Q: What does MACE-MPA-0 (machine-learned potential) give for SnMnNa2Te4 (#8) ([010], [100] shear strain component = +3.6%)?
A: The energy relative to the unstrained structure is 0.759 meV/atom and the shear stress component is 0.220 GPa.

Q: What does PBEsol+D3(BJ)+U give for ordered Cd0.5Zn0.5S0.5Se0.5 (#156) ((0001) in-plane biaxial strain of -0.75%)?
A: The energy relative to the unstrained structure is 1.039 meV/atom and the avg. in-plane stress (+ = tension) is -0.803 GPa.

Task: estimate the PBEsol result for wurtzite InSb ([0001], [11-20] shear strain component = +0.75%).
Answer: energy relative to the unstrained structure 0.098 meV/atom and shear stress component 0.122 GPa

Q: What does MACE-MPA-0 (machine-learned potential) give for Al2Zn3Ge3N8 (#6) (under uniaxial strain of -2.4% in the [100] direction, other dimensions fixed)?
A: The energy relative to the unstrained structure is 5.567 meV/atom and the tension-positive uniaxial stress is -6.103 GPa.